Simulation summary

| compound | case | functional | remark | result |
|---|---|---|---|---|
| bare C54-TiSi2(001) | surface Ti atom (bonded to 6 Si, and to C of the adsorbate; 0.1 Å above the adsorbate-free surface's top heavy atom) beside reacted Mo(CO)6 (split into C6MoO5 (on Si and Ti) and O (on Si and Ti)), coverage 0.64 per nm² | r2SCAN ΔSCF on r2SCAN+rVV10 geometries | its lab check passed, but had no case like this; the thin slab distorts; the surface is metastable, as it has a lower form; other products may be lower | core-level Ti 2p3/2 binding-energy shift (relative to the substrate's own line) 0.70 eV; initial-state part of the Ti 2p3/2 shift (relative to the substrate's own line) 1.12 eV; final-state (screening) part of the Ti 2p3/2 shift (relative to the substrate's own line) -0.42 eV |
| hydroxylated anatase TiO2(001), with 4.7 terminal OH per nm² | surface Ti atom (bonded to 5 O, and to N of the adsorbate; 1.6 Å below the adsorbate-free surface's top heavy atom) beside intact adsorbed BuNH2, coverage 0.78 per nm² | HSE06 ΔSCF on r2SCAN+rVV10 geometries | the real surface's full reconstruction is left out; at best metastable, as a reacted form is lower; less sure for a transition metal in a compound | core-level Ti 2p3/2 binding-energy shift (relative to the substrate's own line) -0.22 eV |
| hydroxylated (-111) surface of monoclinic HfO<sub>2</sub> with 2.3 terminal and 2.3 bridging OH groups per nm² | Ti atom (bonded to 4 O, and to O of the surface) of intact adsorbed Ti(OMe)4, adsorbed at a surface density of 0.76 × 10¹⁴ per cm² | HSE06 ΔSCF on r2SCAN+rVV10 geometries | not checked against measurements; a bond of the surface opens; less sure, as electrons probably drifted into a level that the hole pulls down; less sure for a transition metal in a compound | core-level Ti 2p3/2 binding-energy shift (relative to Ti bonded to 4 O in gaseous Ti(OMe)4) 0.74 eV |
| bare TiN(100) | surface Ti atom (bonded to 5 N, and to B of the adsorbate; 0.1 Å below the adsorbate-free surface's top heavy atom) beside the adsorbed product of the step BCl3 → BCl2* + Cl*, coverage 0.86 per nm² | PBEsol ΔSCF on r2SCAN+rVV10 geometries | its lab check passed, but had no case like this; the product may have lower forms | core-level Ti 2p3/2 binding-energy shift (relative to the substrate's own line) -0.12 eV |
| Ir(111) surface with a 1/4 ML (2×2) oxygen overlayer in fcc hollow sites | Ti atom (in Br3Ti; bonded to 3 Br, and to 2 O of the surface) of reacted TiBr4 (split into Br3Ti (on Ir and O) and Br (on Ir)), adsorbed at a surface density of 0.98 × 10¹⁴ per cm² | r2SCAN ΔSCF on r2SCAN+rVV10 geometries | not checked against measurements; other products may be lower; less sure for a transition metal in a compound | core-level Ti 2p3/2 binding-energy shift (relative to Ti bonded to 4 Br in gaseous TiBr4, after adding the adsorbate-free surface's work function) -3.08 eV; initial-state part of the Ti 2p3/2 shift (relative to Ti bonded to 4 Br in gaseous TiBr4, after adding the adsorbate-free surface's work function) -0.53 eV; final-state (screening) part of the Ti 2p3/2 shift (relative to Ti bonded to 4 Br in gaseous TiBr4, after adding the adsorbate-free surface's work function) -2.55 eV |